With r²SCAN, we obtain for TiV [No. 129] a cell parameter a of 3.062 Å, a unit-cell edge length c of 6.509 Å, a theoretical density of 5.376 g/cc, an average nearest-neighbor distance of 2.619 Å and a minimum nearest-neighbour distance of 2.496 Å. Calculations on substitutional Si on the Ga site (10-fold site) in ScIr2Ga4 [No. 166] (substitution level 1/16) with r²SCAN yield a cell parameter a of 4.306 Å, a unit-cell edge length c of 20.86 Å, an average bond length at the dopant site (10 nearest neighbors) of 2.730 Å and an atomic volume change ΔΩ/Ω_0 of -0.506 %.